Computed values

We ran r2SCAN+U on CaMn<sub>5</sub>O<sub>7</sub> in #11 and found that its average Ca Bader charge is 1.57 e, its average Mn Bader charge is 1.60 e and its average O Bader charge is -1.37 e.
When ordered CaGa<sub>0.5</sub>Al<sub>3.5</sub> in #99 is calculated with DFT-r2SCAN, the average Al Bader charge is 0.02 e.